Calculated properties

CaRu4Ge6 [No. 121] by MACE-MPA-0 (machine-learned potential) (remark: without LO-TO splitting) => maximum zone-center phonon frequency (no LO-TO splitting) 278 cm^-1
Rb4Hg2O [No. 12] by PBEsol (remark: without LO-TO splitting) => maximum zone-center phonon frequency (no LO-TO splitting) 242 cm^-1
ZrNbSb [No. 62] by MACE-MPA-0 (machine-learned potential) (remark: without LO-TO splitting) => maximum zone-center phonon frequency (no LO-TO splitting) 228 cm^-1
Ti2RhN [No. 166] by MACE-MPA-0 (machine-learned potential) (remark: without LO-TO splitting) => maximum zone-center phonon frequency (no LO-TO splitting) 443 cm^-1
Ta2VFe3 [No. 194] by PBEsol (remark: without LO-TO splitting) => maximum zone-center phonon frequency (no LO-TO splitting) 337 cm^-1
ScCoPtGa [F-43m] by PET-OMat-S (machine-learned potential) (remark: without LO-TO splitting) => maximum zone-center phonon frequency (no LO-TO splitting) 261 cm^-1
RuCo2Ni [P-6m2] by SevenNet-l3i5 (machine-learned potential) (remark: without LO-TO splitting) => maximum zone-center phonon frequency (no LO-TO splitting) 288 cm^-1
Y2GeCl2 [No. 164] by rVV10 (remark: without LO-TO splitting) => maximum zone-center phonon frequency (no LO-TO splitting) 239 cm^-1
Fe3Co2Pt [No. 164] by EAM (force field) (remark: without LO-TO splitting) => maximum zone-center phonon frequency (no LO-TO splitting) 294 cm^-1
CoPt5 [No. 65] by PBEsol (remark: without LO-TO splitting) => maximum zone-center phonon frequency (no LO-TO splitting) 202 cm^-1
MnPt6Ni5 [No. 10] by PBEsol (remark: without LO-TO splitting) => maximum zone-center phonon frequency (no LO-TO splitting) 260 cm^-1
Nb8Mn [No. 139] by PET-OMat-S (machine-learned potential) (remark: without LO-TO splitting) => maximum zone-center phonon frequency (no LO-TO splitting) 213 cm^-1
Mn5Rh [No. 189] by SevenNet-0 (machine-learned potential) (remark: without LO-TO splitting) => maximum zone-center phonon frequency (no LO-TO splitting) 297 cm^-1
SrRh2O6 [No. 162] by MACE-MPA-0 (machine-learned potential) (remark: without LO-TO splitting) => maximum zone-center phonon frequency (no LO-TO splitting) 572 cm^-1
Nb2RuAl3 [P63/mmc] by PBEsol (remark: without LO-TO splitting) => maximum zone-center phonon frequency (no LO-TO splitting) 525 cm^-1
MgRuCoGe [No. 216] by SevenNet-l3i5 (machine-learned potential) (remark: without LO-TO splitting) => maximum zone-center phonon frequency (no LO-TO splitting) 286 cm^-1
Y2Ir3Ga [No. 194] by PBEsol (remark: without LO-TO splitting) => maximum zone-center phonon frequency (no LO-TO splitting) 259 cm^-1
SrZnSn2 [No. 11] by WC (remark: without LO-TO splitting) => maximum zone-center phonon frequency (no LO-TO splitting) 214 cm^-1
LaZnSi [No. 109] by PBEsol (remark: without LO-TO splitting) => maximum zone-center phonon frequency (no LO-TO splitting) 319 cm^-1
Ba3LaO4 [C2/m] by SevenNet-0 (machine-learned potential) (remark: without LO-TO splitting) => maximum zone-center phonon frequency (no LO-TO splitting) 306 cm^-1
MgAu4Zn2Al [R-3m] by PET-OMat-S (machine-learned potential) (remark: without LO-TO splitting) => maximum zone-center phonon frequency (no LO-TO splitting) 253 cm^-1
Nb4SbSe8 [No. 216] by PET-MAD-S 1.6 (machine-learned potential) (remark: without LO-TO splitting) => maximum zone-center phonon frequency (no LO-TO splitting) 249 cm^-1
ordered Hf1.5Zr0.5Rh [No. 123] by PBEsol (remark: without LO-TO splitting) => maximum zone-center phonon frequency (no LO-TO splitting) 190 cm^-1
V3Mo2Cr4 [No. 164] by PBEsol (remark: without LO-TO splitting) => maximum zone-center phonon frequency (no LO-TO splitting) 310 cm^-1
ScPtNiSn [No. 216] by PET-OMat-S (machine-learned potential) (remark: without LO-TO splitting) => maximum zone-center phonon frequency (no LO-TO splitting) 215 cm^-1
Nb3As2P [No. 44] by MACE-MPA-0 (machine-learned potential) (remark: without LO-TO splitting) => maximum zone-center phonon frequency (no LO-TO splitting) 291 cm^-1
LaNiCu2 [No. 2] by MACE-MPA-0 (machine-learned potential) (remark: doubtful: it relaxed to a cell whose proportions differ from the given one's by over 8%; without LO-TO splitting) => maximum zone-center phonon frequency (no LO-TO splitting) 185 cm^-1
BaNiSn2 [No. 166] by PET-OMat-S (machine-learned potential) (remark: without LO-TO splitting) => maximum zone-center phonon frequency (no LO-TO splitting) 173 cm^-1
Ca6Mg5Al [No. 71] by PET-MAD-S 1.6 (machine-learned potential) (remark: without LO-TO splitting) => maximum zone-center phonon frequency (no LO-TO splitting) 213 cm^-1
Mn2SbVO6 [No. 14] by PBEsol (remark: not the ground state; without LO-TO splitting) => maximum zone-center phonon frequency (no LO-TO splitting) 581 cm^-1
Pd4AuCu [No. 123] by PET-OMat-S (machine-learned potential) (remark: without LO-TO splitting) => maximum zone-center phonon frequency (no LO-TO splitting) 217 cm^-1
BaIr2Sn2 [No. 129] by PET-MAD-S 1.6 (machine-learned potential) (remark: without LO-TO splitting) => maximum zone-center phonon frequency (no LO-TO splitting) 190 cm^-1